AlBN2 (Pmm2) (at 4.5 GPa) was studied in LDA, where its calculated smallest direct gap equals 2.537 eV. trigonal MgZn₂Te₃ (#156) was studied in BLYP, where its calculated smallest direct gap equals 1.280 eV. trigonal CaMg₂Bi₂ (#164) (biaxially strained by +1% in the (0001) plane, cell otherwise fixed) was studied in r2SCAN, where its calculated smallest direct gap equals 0.997 eV. Within PBE, monoclinic Ga₂B₃N₃As₂ (#8) (in the unit cell of Ga₂B₃N₃P₂) is found to have a calculated smallest direct gap of 1.243 eV. Within HSE06@PBE, trigonal ordered HfS₀.₄Se₁.₆ (#164) (ordering with P3̄m1 symmetry, 20% of pairs unlike) is found to have a calculated smallest direct gap of 2.140 eV. trigonal lanthanum oxyselenide (#164) was studied in PBE+D3(BJ)+U, where its calculated smallest direct gap equals 2.599 eV. Within HSE06@PBE, CdSnBr4 (C2/m) is found to have a calculated smallest direct gap of 3.564 eV. Within HSEsol, monoclinic HfSi₃O₈ (#3) is found to have a calculated smallest direct gap of 6.579 eV.